{"formula": "SiMe3Cl adsorbed on hydroxylated hexagonal La2O3(0001), with 10.0 OH per nm²", "case": "coverage 0.83 per nm², reacted: split into SiC3H9 (on O) and Cl (on La), 1 Si-Cl bond opened", "xc": "ωB97M-V//r2SCAN+rVV10", "remark": "not checked against measurements; one of several forms of this termination; the surface is metastable, as it has a lower form; other products may be lower", "reactive chemisorption energy, gas-phase reference (negative = exothermic) [eV]": -2.43}
{"formula": "loss of one Cl atom from adsorbed TiNCl2 to the N/Ti-terminated TiN(100) surface, leaving TiNCl* and Cl*", "xc": "optB88-vdW//rev-vdW-DF2", "remark": "the same calculation in rev-vdW-DF2 missed its lab check", "intrinsic activation energy of the surface step, from the adsorbed reactant [eV]": 1.46}
{"formula": "Si-Si bond scission in adsorbed Si2 to give 2 Si* on Rh(211)", "xc": "harmonic transition-state theory on r2SCAN+rVV10//rev-vdW-DF2", "remark": "the same calculation in rev-vdW-DF2 missed its lab check on barriers; an adsorbate's atoms are at most weakly bonded to each other; the barrier may be too low, as DFT didn't follow the whole path; the slab's lower magnetic state isn't used", "lg(k_fwd/s⁻¹) at 200 °C": 5.9, "lg(k_fwd/s⁻¹) at 300 °C": 7.1, "lg(k_fwd/s⁻¹) at 400 °C": 8.0}
{"formula": "gaseous MoCl2(CO)3", "case": "name: tricarbonyldichloromolybdenum", "xc": "ωB97X-D3(BJ)", "remark": "a ground state's spin is unsure", "zero-point vibrational energy (ZPVE) [eV]": 0.754}
{"formula": "gas-phase metathesis of HfCl4 with SiH3N(CH3)2 to form Hf(N(CH3)2)Cl3 and SiH3Cl", "xc": "transition-state theory with Eckart tunneling on PBE0-D3(BJ)//ωB97X-D3(BJ)", "remark": "not checked against measurements", "log10 rate constant (cm3 molecule-1 s-1, 100 °C, high-P limit)": -18.9, "log10 rate constant (cm3 molecule-1 s-1, 200 °C, high-P limit)": -18.1, "log10 rate constant (cm3 molecule-1 s-1, 300 °C, high-P limit)": -17.6, "log10 rate constant (cm3 molecule-1 s-1, 400 °C, high-P limit)": -17.2}
{"formula": "the aqueous cleavage of the Si-N bond of SiF3-NH2 (a cluster model of silicon nitride) by HF2⁻", "case": "3 further explicit waters, etchant at 1 mol/L, associative path", "xc": "ωB97M-V/SMD//B3LYP-D4", "remark": "this method missed its lab check; another path, with a much lower barrier, may be taken instead; ωB97M-V's Si-N barriers are far below those from measured etch rates", "ΔG‡(25 °C, largest rise from reactants or any earlier minimum) [kJ mol⁻¹]": 47.3, "log₁₀(k_TST/s⁻¹) per bond (25 °C, [etchant] = 1 M)": 4.5}
{"formula": "a free-standing (111) film of 5 cation layers cut from rhombohedral (R3) HfO2", "case": "indexed on a 5.1 × 5.1 × 5.1 Å cell, in-plane lattice relaxed, with areas as cut, bare, faces named by its polarization as cut", "xc": "LDA on r2SCAN+rVV10 geometries", "remark": "not checked against measurements; the film left that phase as it relaxed, and what it became depends on the search", "surface excess energy per unit area relative to the parent crystal, averaged over both sides [J m⁻²]": 1.134, "energy with respect to the bulk monoclinic (P21/c) phase [meV per cation]": 494.7, "electron potential energy in vacuum outside the positive polar surface minus that outside the negative one [eV]": -2.18}
{"formula": "shorted metal-ferroelectric-metal structure of Pca2_1 ZrO2(001) with Ti-terminated TiN(111) as top and bottom electrodes", "case": "6 cation layers, rock-salt TiN strained to match the film, abrupt interfaces, single domain, polarization referenced to cubic fluorite", "xc": "RPBE on r2SCAN+rVV10 geometries", "remark": "the same calculation in HSE06 missed its lab check; the film is so thin that its interfaces distort its middle; a band edge may be pinned at the Fermi level", "Φ_n (P pointing away from the interface) [eV]": 0.54, "electron barrier height for polarization directed toward the interface [eV]": 0.30, "hole barrier height for polarization directed away from the interface [eV]": 3.34, "Schottky barrier for holes Φ_Bp (P toward the contact) [eV]": 3.59}
{"formula": "ZnCl + H → Zn + HCl (all species adsorbed on Ni(111))", "xc": "harmonic transition-state theory on rev-vdW-DF2", "remark": "this method missed its lab check on barriers; no saddle was found on the path", "log10 of the forward rate constant in site⁻¹ s⁻¹ at 200 °C and unit coverages": -2.2, "log10 of the forward rate constant in site⁻¹ s⁻¹ at 300 °C and unit coverages": 0.9, "log10 of the forward rate constant in site⁻¹ s⁻¹ at 400 °C and unit coverages": 3.1, "log10 of the reverse reaction rate per site in s⁻¹ at unit coverages and 300 °C": 12.2}
{"formula": "aqueous Si–N cleavage of the Si(OH)3-NH2 cluster model of SiN_x with water as the reactant and H3PO4 as the promoter", "case": "microsolvated by 3 extra waters, 1 mol/L etchant, associative route", "xc": "ωB97M-V/SMD//B3LYP-D4", "remark": "this method missed its lab check; ωB97M-V's Si-N barriers are far below those from measured etch rates", "Gibbs free energy barrier at 25 °C (largest rise from the reactants or any preceding minimum, including off-path minima) [kJ mol⁻¹]": 49.9, "log₁₀(k_TST/s⁻¹) per bond (25 °C, [etchant] = 1 M)": 4.0, "decimal logarithm of the second-order Eyring rate coefficient per bond in dm³ mol⁻¹ s⁻¹ at 25 °C and infinite dilution": 9.1}
{"formula": "TaO(OH)3(H2O)2 + C2H5NO2 = TaO(C2H4NO2)(OH)2(H2O) + 2 H2O (aqueous)", "case": "ligand, in any protonation state: glycinate", "xc": "r2SCAN-D4/SMD//B3LYP-D4 with 12 explicit outer waters", "remark": "not checked against measurements, and ωB97M-V/SMD's mean absolute error on binding constants is 1.8 log units", "log10 equilibrium constant (25 °C)": 1.9}
{"formula": "Ir(CH3)(CO)3 adsorbed on Al/Ir-terminated IrAl(110)", "xc": "RPBE//rev-vdW-DF2", "remark": "the same calculation in rev-vdW-DF2 missed its lab check; some starts fell apart, so it may be short-lived", "formation energy relative to Ir(s), CH4(g), H2O(g) and H2(g) [eV]": 5.55}
{"formula": "N(CH3)2(ads) → CH3NCH2(ads) + H(ads) on the Mo(111) surface", "xc": "rev-vdW-DF2", "TS C···H distance (bond cleavage) [Å]": 1.55, "ν_imag of the transition state (magnitude, slab frozen) [cm^-1]": 946, "net atomic Bader charges summed over the adsorbate in the transition state [e]": -0.70, "zero-point vibrational energy correction to the forward reaction barrier [eV]": -0.13}
{"formula": "homogeneous gas reaction in which Ga(CH3)3 and SiH2I2 swap ligands to yield Ga(CH3)2I and SiH2ICH3", "xc": "transition-state theory with Eckart tunneling on ωB97M-V//ωB97X-D3(BJ)", "remark": "not checked against measurements", "log10 of the reaction efficiency k/k_coll at 100 °C in the high-pressure limit": -18.5, "log10 of the reaction efficiency k/k_coll at 200 °C in the high-pressure limit": -15.8, "log10 of the reaction efficiency k/k_coll at 300 °C in the high-pressure limit": -14.0, "log10 of the reaction efficiency k/k_coll at 400 °C in the high-pressure limit": -12.7}
{"formula": "a 2-atom Rh cluster on bare GaN(10-10)", "case": "lowest form found, unreacted with the surface", "xc": "DFT-PBEsol", "remark": "the same calculation in r2SCAN+rVV10 missed its lab check", "island binding energy per atom with respect to well-separated adatoms (> 0 if bound) [eV]": 0.76, "energy cost of splitting off one atom as an isolated adatom [eV]": 1.53, "formation energy per atom relative to the bulk metal [eV]": 2.15, "mean adsorption energy per atom relative to free atoms (positive = exothermic) [eV]": 4.52}
{"formula": "reaction AlH(dmap)* → Al(dmap)* + H* on Cu(111)", "case": "dmap: 1-dimethylamino-2-propoxide", "xc": "rev-vdW-DF2", "remark": "this method puts whole depositions too far uphill", "reaction energy E_rxn, non-interacting separate adsorbates [eV]": -0.14}
{"formula": "calcium nickel germanide Ca2Ni3Ge2", "sg": "Pmma", "case": "structure optimized with r2SCAN, axes chosen so that a > c > b", "xc": "DFT-PBEsol", "ρλ along the a axis at constant λ [×10⁻¹⁶ Ω m²]": 17.6, "ρ₀λ product along b (constant mean free path approximation) [×10⁻¹⁶ Ω m²]": 12.1, "ρ₀λ product along c (constant mean free path approximation) [×10⁻¹⁶ Ω m²]": 63.0, "ρ×λ figure of merit (constant mean free path, from the isotropic average of the conductivity tensor) [×10⁻¹⁶ Ω m²]": 19.3}
{"formula": "gas-phase dissociative ionization e⁻ + OsCp → Os + Cp⁺ + 2 e⁻", "xc": "r2SCAN-D4//ωB97X-D3(BJ)", "remark": "not checked against measurements; a structure keeps a stray imaginary mode", "thermochemical threshold E_th(0 K) [eV]": 11.69}
{"formula": "an extra H atom in amorphous Ta4N5", "case": "in one cell, at the most stable site, with nearby atoms N 1.03, N 1.99, Ta 2.63 Å away", "xc": "DFT (r2SCAN)", "remark": "a learned potential made the glass", "Bader charge on H [e]": 0.45, "estimated hydrogen partial volume v_H [Å^3]": -0.7, "max. displacement u_max of the host atoms (reached by N) [Å]": 0.13}
{"formula": "second transition state in the aqueous cleavage of the Si-O bond of Si(OSiH3)2(OH)-OSiH3 (a cluster model of SiO2) by acetic acid", "case": "3 further explicit waters, etchant at 1 mol/L, associative path; at this point: H transfer", "xc": "ωB97M-V/SMD//B3LYP-D4", "WBI of the Si–O bond to the leaving group": 0.47, "q_IAO(central Si) [e]": 1.86, "q_IAO(leaving O) [e]": -0.90}
{"formula": "tetragonal polymorph of Hf0.5Zr0.5O2 (P42/nmc) with germanium replacing 18.8% of the host cations", "case": "zero pressure, one Hf13Zr13Ge6O64 SQS", "xc": "hybrid DFT (HSE06)", "remark": "not checked against measurements; the tetragonal cell is distorted, and is tetragonal only on average", "calculated band gap (counting any defect levels) [eV]": 5.5}
{"formula": "gaseous SiMeI3", "case": "name: triiodo(methyl)silane", "xc": "binary-encounter-Bethe (BEB) theory on Hartree-Fock orbitals with an ωB97M-V threshold", "remark": "not checked against measurements", "peak value of the total electron ionisation cross-section Q_ion [Å²]": 20.8, "energy of the electron-impact ionisation cross-section maximum [eV]": 57}
{"formula": "amorphous In-Ga-Zn oxide (In:Ga:Zn = 3:2:1)", "case": "In atom (neighbours O at 2.02, 2.16, 2.19, 2.21 and 2.25 Å; nearest metal Ga at 2.96 Å; 2.54 Å from the defect) at an O vacancy (charge +2; the missing O was bonded to 3 In and 1 Ga; nearest metals In at 2.1 Å, In at 2.5 Å, In at 2.5 Å, Ga at 2.8 Å and Ga at 3.7 Å)", "xc": "DFT (r2SCAN)", "remark": "such values missed their lab check, which had only other elements; a learned potential made the glass", "quadrupole coupling constant C_Q of ¹¹⁵In [MHz]": -330, "quadrupolar asymmetry parameter η_Q": 0.30}
{"formula": "gas-phase electron-impact dissociative ionization e + TiCl3(OAc) → TiCl3⁺ + OAc + 2e", "xc": "B2GP-PLYP-D3(BJ)//ωB97X-D3(BJ)", "remark": "not checked against measurements", "thermochemical threshold E_th(0 K) [eV]": 12.97}